Relaxed structures from a DFT study of Ni on Si's site at the perfect screw dislocation in Si (Fd-3m)

They can include metastable forms and reference structures, such as a clean host or a free molecule. Learned potentials proposed many of the starting structures, and made any amorphous part.

The defect in the dipole's cell (NiSi575), relaxed in r2SCAN:
576
Lattice="20.3435 -18.8596 1.9249 19.8426 18.8596 -1.9245 0 0 15.3992" pbc="T T T"
Si 28.896 9.823 -0.966
Si 13.283 8.968 -0.685
Si 26.66 9.09 -0.749
Si 24.449 5.947 -0.56
Si 13.281 6.612 -0.622
Si 15.503 9.774 -0.551
Si 24.412 13.009 -0.58
Si 17.77 5.876 -0.459
Si 19.989 6.68 -0.453
Si 19.976 9.037 -0.496
Si 22.2 9.837 -0.541
Si 15.5 12.132 -0.518
Si 22.191 12.198 -0.488
Si 17.719 12.933 -0.446
Si 17.804 3.521 -0.316
Si 17.695 15.288 -0.315
Si 19.907 16.102 -0.294
Si 20.185 -0.387 0.04
Si 15.751 0.367 -0.016
Si 22.436 0.418 0.043
Si 39.048 0.383 0.009
Si 19.842 18.454 -0.047
Si 13.583 -0.449 0.056
Si 26.571 -0.167 0.069
Si 5.593 0.44 0.08
Si 28.752 0.571 0.2
Si 24.644 -3.485 0.428
Si 13.512 -2.807 0.365
Si 5.486 2.785 0.359
Si 34.52 3.474 0.38
Si 32.299 2.654 0.496
Si 11.325 -3.697 0.645
Si 26.81 -2.557 0.607
Si 7.718 3.508 0.611
Si 11.312 -6.015 0.717
Si 7.71 5.883 0.709
Si 30.026 6.682 0.827
Si 29.139 -9.027 0.927
Si 29.133 -6.659 0.853
Si 30.028 9.038 0.911
Si 9.059 -6.679 1.038
Si 9.922 9.02 0.978
Si 27.775 6.028 1.138
Si 9.925 6.655 1.055
Si 31.347 -5.889 1.193
Si 27.762 3.716 1.186
Si 12.158 9.765 1.195
Si 25.549 9.849 1.229
Si 31.33 -3.511 1.292
Si 25.642 2.658 1.345
Si 14.413 5.847 1.35
Si 25.546 12.214 1.295
Si 6.764 -2.664 1.377
Si 12.21 2.68 1.355
Si 16.636 6.645 1.44
Si 23.338 6.688 1.39
Si 16.626 9.002 1.39
Si 23.326 9.051 1.366
Si 18.848 9.804 1.429
Si 14.373 12.916 1.394
Si 4.544 -3.487 1.497
Si 33.564 -2.796 1.533
Si 14.432 3.488 1.496
Si 21.114 5.895 1.476
Si 18.837 12.16 1.473
Si 21.056 12.964 1.46
Si 10.293 -0.547 1.607
Si 18.933 2.734 1.641
Si 21.147 3.538 1.609
Si 21.026 15.319 1.602
Si 33.43 -0.452 1.812
Si 2.191 0.415 1.905
Si 12.413 0.356 1.889
Si 19.02 0.384 1.919
Si 35.668 0.358 1.911
Si 16.807 -0.429 1.964
Si 6.677 -0.339 2.027
Si 23.696 -0.328 2.01
Ni 25.798 0.512 2.053
Si 19.152 -16.124 2.177
Si 21.364 -15.308 2.2
Si 21.312 -3.518 2.228
Si 16.843 -2.781 2.195
Si 21.345 -12.953 2.333
Si 19.101 -6.69 2.345
Si 14.629 -3.584 2.295
Si 23.529 -2.686 2.303
Si 35.645 2.703 2.258
Si 4.359 3.573 2.286
Si 16.881 -12.217 2.369
Si 23.564 -12.15 2.411
Si 16.879 -9.857 2.423
Si 23.564 -9.792 2.447
Si 19.102 -9.05 2.384
Si 14.638 -5.939 2.422
Si 21.323 -5.879 2.362
Si 14.657 -13.022 2.456
Si 25.784 -6.631 2.53
Si 10.158 -2.771 2.513
Si 31.124 3.464 2.535
Si 12.419 -9.083 2.617
Si 25.783 -8.987 2.588
Si 12.422 -6.736 2.628
Si 28.01 -3.481 2.605
Si 28.013 -5.854 2.714
Si 28.567 0.566 2.7
Si 8.815 2.868 2.658
Si 31.139 5.835 2.679
Si 8.713 0.562 2.933
Si 28.893 9.825 2.891
Si 7.936 -5.866 3.031
Si 28.86 2.852 3.042
Si 11.059 5.852 3.048
Si 32.5 -6.742 3.113
Si 26.671 6.7 3.131
Si 26.663 9.062 3.13
Si 7.948 -3.497 3.152
Si 30.211 -2.758 3.236
Si 11.064 3.485 3.186
Si 13.285 6.637 3.233
Si 13.275 9 3.17
Si 24.477 5.836 3.27
Si 19.974 9.028 3.35
Si 15.503 9.782 3.298
Si 22.197 9.829 3.302
Si 15.492 12.139 3.33
Si 24.409 12.998 3.258
Si 34.7 -3.587 3.446
Si 24.516 3.429 3.354
Si 17.763 5.867 3.386
Si 19.985 6.671 3.389
Si 22.189 12.189 3.357
Si 17.713 12.94 3.404
Si 36.914 -2.785 3.549
Si 3.393 -2.719 3.479
Si 15.574 2.699 3.478
Si 22.274 2.734 3.544
Si 17.792 3.511 3.525
Si 17.686 15.297 3.537
Si 19.9 16.106 3.56
Si 26.567 -0.551 3.831
Si 3.239 -0.379 3.819
Si 36.855 -0.432 3.778
Si 15.623 0.357 3.836
Si 22.376 0.386 3.821
Si 32.38 0.356 3.836
Si 39.067 0.382 3.831
Si 19.823 18.456 3.825
Si 13.394 -0.456 3.936
Si 20.159 -0.413 3.854
Si 5.406 0.436 3.899
Si 22.491 -16.095 4.099
Si 18.022 -15.349 4.134
Si 17.96 -3.57 4.135
Si 20.174 -2.76 4.118
Si 30.209 -0.521 4.111
Si 13.496 -2.801 4.213
Si 5.473 2.794 4.211
Si 34.5 3.482 4.24
Si 18.002 -12.992 4.274
Si 24.686 -12.933 4.339
Si 20.222 -12.185 4.267
Si 20.217 -9.828 4.312
Si 15.758 -6.727 4.334
Si 22.433 -6.67 4.313
Si 17.977 -5.925 4.263
Si 24.635 -3.522 4.279
Si 13.529 -12.249 4.426
Si 15.756 -9.086 4.363
Si 22.439 -9.027 4.358
Si 24.655 -5.878 4.42
Si 32.271 2.682 4.376
Si 26.91 -12.152 4.513
Si 13.536 -9.893 4.495
Si 26.909 -9.797 4.529
Si 11.262 -3.525 4.46
Si 26.881 -2.783 4.476
Si 7.659 3.684 4.498
Si 11.268 -5.9 4.553
Si 7.67 6.003 4.576
Si 29.139 -6.68 4.707
Si 30.015 6.645 4.674
Si 29.137 -9.04 4.774
Si 9.927 9.028 4.832
Si 30.018 9.01 4.754
Si 9.051 -6.67 4.896
Si 9.923 6.669 4.901
Si 31.391 -6.013 5.023
Si 27.802 5.869 5.015
Si 31.398 -3.692 5.091
Si 27.803 3.49 5.108
Si 12.157 9.78 5.072
Si 25.534 9.864 5.072
Si 25.531 12.22 5.145
Si 6.772 -2.696 5.197
Si 12.218 2.652 5.232
Si 14.411 5.834 5.196
Si 23.342 6.654 5.207
Si 16.626 9 5.237
Si 23.327 9.028 5.194
Si 4.55 -3.504 5.334
Si 25.583 2.735 5.349
Si 14.439 3.471 5.348
Si 21.112 5.89 5.316
Si 16.635 6.641 5.287
Si 18.85 9.803 5.274
Si 18.84 12.162 5.317
Si 14.376 12.917 5.252
Si 21.062 12.968 5.304
Si 33.582 -2.809 5.375
Si 21.142 3.534 5.445
Si 21.036 15.326 5.446
Si 8.694 0.532 5.457
Si 18.926 2.73 5.478
Si 6.572 -0.372 5.733
Si 33.598 -0.449 5.659
Si 19.007 0.38 5.726
Si 35.781 0.359 5.747
Si 16.806 -0.434 5.758
Si 23.439 -0.39 5.811
Si 2.189 0.413 5.803
Si 25.66 0.404 5.752
Si 12.309 0.326 5.88
Si 19.158 -16.127 6.02
Si 21.371 -15.318 6.046
Si 16.833 -2.784 6.033
Si 14.621 -3.593 6.138
Si 21.29 -3.54 6.081
Si 23.506 -2.733 6.145
Si 35.661 2.7 6.095
Si 4.356 3.571 6.142
Si 21.349 -12.962 6.181
Si 16.875 -12.217 6.222
Si 19.095 -9.056 6.237
Si 19.09 -6.699 6.2
Si 21.31 -5.896 6.215
Si 14.651 -13.02 6.316
Si 23.569 -12.161 6.262
Si 16.874 -9.859 6.275
Si 23.561 -9.806 6.298
Si 14.634 -5.948 6.261
Si 12.406 -9.092 6.438
Si 25.789 -9.03 6.436
Si 12.41 -6.733 6.429
Si 25.783 -6.672 6.383
Si 8.825 2.755 6.366
Si 31.112 3.482 6.423
Si 28.022 -3.559 6.488
Si 10.166 -2.882 6.505
Si 31.131 5.851 6.543
Si 28.013 -5.911 6.588
Si 30.313 -0.579 6.656
Si 28.891 9.813 6.734
Si 10.275 -0.576 6.784
Si 7.918 -5.864 6.888
Si 30.26 -2.887 6.946
Si 11.043 5.851 6.895
Si 26.654 6.719 6.938
Si 32.497 -6.724 7.009
Si 7.917 -3.498 7.03
Si 11.034 3.481 7.011
Si 13.282 8.969 7.015
Si 26.658 9.069 6.952
Si 28.906 2.75 7.063
Si 24.444 5.909 7.145
Si 13.282 6.612 7.078
Si 15.503 9.774 7.148
Si 22.204 9.825 7.138
Si 24.412 13.006 7.116
Si 17.771 5.873 7.234
Si 19.992 6.675 7.236
Si 19.978 9.033 7.197
Si 15.498 12.132 7.18
Si 22.192 12.189 7.2
Si 34.7 -3.589 7.3
Si 3.411 -2.72 7.321
Si 15.59 2.706 7.333
Si 24.455 3.552 7.262
Si 17.718 12.933 7.252
Si 36.91 -2.783 7.408
Si 22.242 2.758 7.399
Si 17.803 3.519 7.374
Si 17.693 15.289 7.384
Si 19.906 16.103 7.404
Si 32.362 0.32 7.551
Si 19.837 18.456 7.646
Si 13.583 -0.45 7.749
Si 3.367 -0.377 7.677
Si 20.077 -0.408 7.705
Si 36.845 -0.432 7.663
Si 15.751 0.365 7.672
Si 22.276 0.409 7.674
Si 39.042 0.384 7.697
Si 26.657 -0.391 7.771
Si 5.594 0.44 7.78
Si 22.486 -16.093 7.96
Si 18.031 -15.343 7.977
Si 17.944 -3.567 7.982
Si 20.156 -2.758 7.966
Si 28.767 0.535 8.006
Si 18.007 -12.989 8.12
Si 20.226 -12.184 8.113
Si 17.965 -5.923 8.113
Si 24.641 -3.517 8.127
Si 13.509 -2.809 8.062
Si 5.486 2.785 8.06
Si 34.518 3.469 8.079
Si 24.688 -12.934 8.199
Si 20.219 -9.828 8.16
Si 15.75 -9.083 8.214
Si 22.44 -9.026 8.207
Si 15.745 -6.726 8.186
Si 22.434 -6.67 8.162
Si 32.298 2.647 8.196
Si 13.52 -12.231 8.28
Si 13.522 -9.867 8.344
Si 24.656 -5.874 8.263
Si 11.323 -3.701 8.343
Si 26.862 -2.712 8.288
Si 7.719 3.507 8.312
Si 26.904 -12.135 8.413
Si 26.907 -9.786 8.412
Si 11.309 -6.02 8.415
Si 7.711 5.882 8.412
Si 30.015 6.673 8.533
Si 29.145 -9.048 8.639
Si 29.147 -6.689 8.574
Si 30.023 9.032 8.612
Si 9.056 -6.687 8.737
Si 9.923 9.021 8.694
Si 9.925 6.654 8.763
Si 31.359 -5.904 8.893
Si 27.75 3.688 8.926
Si 27.763 6.007 8.852
Si 12.161 9.762 8.899
Si 25.548 9.851 8.924
Si 31.353 -3.529 8.988
Si 14.415 5.846 9.049
Si 25.546 12.215 8.991
Si 6.763 -2.665 9.075
Si 12.213 2.68 9.055
Si 16.64 6.643 9.137
Si 23.325 6.707 9.076
Si 16.628 9.001 9.088
Si 23.32 9.063 9.055
Si 18.851 9.802 9.124
Si 14.376 12.913 9.097
Si 4.543 -3.489 9.195
Si 33.581 -2.802 9.232
Si 25.567 2.791 9.201
Si 14.436 3.487 9.196
Si 21.107 5.903 9.173
Si 18.837 12.159 9.17
Si 21.057 12.961 9.152
Si 10.299 -0.547 9.308
Si 18.919 2.736 9.338
Si 21.129 3.547 9.309
Si 21.026 15.317 9.297
Si 33.462 -0.456 9.495
Si 2.187 0.416 9.601
Si 12.422 0.356 9.59
Si 18.985 0.387 9.62
Si 25.495 0.44 9.585
Si 35.688 0.36 9.599
Si 16.784 -0.43 9.664
Si 23.335 -0.384 9.651
Si 6.677 -0.34 9.727
Si 19.151 -16.124 9.873
Si 21.364 -15.308 9.898
Si 21.278 -3.541 9.926
Si 16.835 -2.783 9.895
Si 21.344 -12.953 10.032
Si 19.087 -6.701 10.045
Si 14.623 -3.587 9.994
Si 23.488 -2.726 9.982
Si 35.653 2.704 9.953
Si 4.359 3.574 9.985
Si 16.878 -12.222 10.069
Si 23.564 -12.15 10.112
Si 16.873 -9.863 10.122
Si 23.564 -9.793 10.148
Si 19.095 -9.058 10.084
Si 14.633 -5.942 10.121
Si 21.305 -5.895 10.061
Si 14.654 -13.026 10.155
Si 25.788 -6.631 10.234
Si 10.161 -2.771 10.212
Si 31.155 3.488 10.239
Si 12.415 -9.088 10.317
Si 25.783 -8.986 10.29
Si 12.419 -6.74 10.328
Si 28.035 -3.496 10.323
Si 28.023 -5.863 10.428
Si 8.817 2.867 10.359
Si 31.154 5.853 10.382
Si 28.8 0.572 10.517
Si 8.715 0.56 10.632
Si 28.896 9.835 10.59
Si 7.937 -5.865 10.729
Si 32.503 -6.746 10.819
Si 28.91 2.88 10.767
Si 11.062 5.849 10.752
Si 26.662 6.727 10.834
Si 26.665 9.082 10.829
Si 7.95 -3.496 10.851
Si 30.247 -2.771 10.93
Si 11.067 3.482 10.888
Si 13.288 6.636 10.935
Si 13.278 9 10.873
Si 24.438 5.946 11
Si 19.973 9.032 11.05
Si 15.506 9.781 10.999
Si 22.193 9.838 10.997
Si 15.494 12.138 11.033
Si 24.409 13.001 10.955
Si 24.449 3.596 11.107
Si 17.763 5.868 11.088
Si 19.983 6.674 11.092
Si 22.187 12.195 11.053
Si 17.715 12.939 11.105
Si 34.704 -3.59 11.152
Si 3.392 -2.719 11.177
Si 15.576 2.699 11.181
Si 17.792 3.511 11.231
Si 17.687 15.296 11.24
Si 36.918 -2.786 11.251
Si 22.246 2.771 11.255
Si 19.901 16.103 11.26
Si 26.775 -0.325 11.448
Si 3.235 -0.378 11.516
Si 36.863 -0.432 11.477
Si 32.499 0.36 11.545
Si 39.072 0.383 11.53
Si 19.822 18.454 11.527
Si 13.401 -0.455 11.643
Si 20.104 -0.399 11.573
Si 5.404 0.436 11.597
Si 15.632 0.359 11.551
Si 22.286 0.423 11.553
Si 22.491 -16.094 11.798
Si 18.028 -15.346 11.832
Si 17.957 -3.566 11.836
Si 20.167 -2.751 11.82
Si 30.383 -0.546 11.823
Si 13.499 -2.799 11.915
Si 5.472 2.794 11.91
Si 34.523 3.492 11.939
Si 18.006 -12.988 11.972
Si 24.687 -12.931 12.039
Si 20.226 -12.18 11.967
Si 20.221 -9.822 12.011
Si 15.758 -6.723 12.034
Si 22.439 -6.656 12.011
Si 17.976 -5.921 11.964
Si 24.637 -3.482 11.969
Si 13.541 -12.238 12.126
Si 15.759 -9.08 12.063
Si 22.443 -9.016 12.058
Si 24.66 -5.845 12.112
Si 26.851 -2.647 12.093
Si 32.304 2.687 12.069
Si 26.91 -12.149 12.214
Si 13.541 -9.885 12.195
Si 26.909 -9.793 12.232
Si 11.266 -3.521 12.16
Si 7.659 3.684 12.197
Si 11.271 -5.896 12.253
Si 7.671 6.003 12.275
Si 29.132 -6.657 12.429
Si 30.024 6.663 12.371
Si 29.132 -9.025 12.487
Si 9.927 9.03 12.533
Si 30.025 9.025 12.454
Si 9.054 -6.662 12.596
Si 9.923 6.67 12.601
Si 31.393 -6.015 12.73
Si 27.807 5.904 12.71
Si 31.396 -3.696 12.805
Si 27.812 3.533 12.799
Si 12.157 9.782 12.775
Si 25.532 9.881 12.773
Si 25.532 12.233 12.845
Si 6.774 -2.695 12.895
Si 12.221 2.65 12.933
Si 14.413 5.833 12.898
Si 23.318 6.719 12.933
Si 16.628 9 12.938
Si 23.315 9.073 12.909
Si 4.55 -3.502 13.032
Si 25.574 2.822 13.022
Si 21.105 5.905 13.028
Si 16.637 6.641 12.99
Si 18.851 9.804 12.977
Si 18.842 12.162 13.019
Si 14.376 12.917 12.956
Si 21.064 12.967 13.007
Si 33.584 -2.81 13.082
Si 14.441 3.471 13.051
Si 21.037 15.325 13.147
Si 8.693 0.531 13.155
Si 18.926 2.736 13.191
Si 21.136 3.548 13.167
Si 33.653 -0.451 13.384
Si 6.572 -0.371 13.431
Si 25.662 0.492 13.36
Si 16.822 -0.427 13.485
Si 23.462 -0.355 13.48
Si 2.188 0.413 13.503
Si 19.026 0.389 13.475
Si 35.819 0.362 13.463
Si 12.311 0.326 13.584
Si 19.161 -16.126 13.72
Si 21.374 -15.314 13.745
Si 16.84 -2.778 13.74
Si 14.627 -3.587 13.841
Si 21.298 -3.522 13.779
Si 23.511 -2.7 13.838
Si 35.671 2.703 13.798
Si 4.356 3.572 13.841
Si 21.352 -12.957 13.881
Si 16.885 -12.208 13.921
Si 19.102 -9.046 13.937
Si 19.098 -6.689 13.898
Si 21.317 -5.88 13.912
Si 14.664 -13.01 14.015
Si 23.572 -12.153 13.961
Si 16.881 -9.851 13.975
Si 23.566 -9.795 13.997
Si 14.639 -5.942 13.963
Si 12.413 -9.082 14.138
Si 25.792 -9.01 14.133
Si 12.415 -6.725 14.13
Si 25.783 -6.644 14.076
Si 8.824 2.754 14.064
Si 31.144 3.498 14.105
Si 27.969 -3.421 14.168
Si 10.169 -2.879 14.205
Si 31.145 5.865 14.235
Si 27.988 -5.816 14.283
Si 30.351 -0.57 14.33
Si 10.274 -0.574 14.484
Si 7.92 -5.858 14.588
Si 30.239 -2.867 14.645
Si 11.043 5.848 14.591
Si 26.659 6.747 14.633
Si 32.495 -6.721 14.716
Si 7.919 -3.493 14.73
Si 28.94 2.795 14.734
Si 11.033 3.479 14.709
Si 24.468 3.6 14.95
Si 34.696 -3.588 15.008
Si 3.412 -2.721 15.021
Si 15.592 2.708 15.038
Si 36.909 -2.783 15.112
Si 22.273 2.759 15.102
Si 32.379 0.332 15.252
Si 3.367 -0.377 15.377
Si 36.854 -0.434 15.383
Si 22.486 -16.093 15.659
Si 18.039 -15.338 15.679
Si 17.965 -3.552 15.685
Si 20.182 -2.74 15.674
Si 18.013 -12.983 15.82
Si 20.231 -12.177 15.813
Si 17.978 -5.91 15.814
Si 24.689 -12.931 15.898
Si 20.226 -9.82 15.859
Si 15.758 -9.073 15.914
Si 22.446 -9.014 15.906
Si 15.756 -6.715 15.886
Si 22.443 -6.654 15.86
Si 13.533 -12.219 15.977
Si 13.53 -9.856 16.043
Si 24.664 -5.849 15.96
Si 26.904 -12.13 16.11
Si 26.907 -9.779 16.105
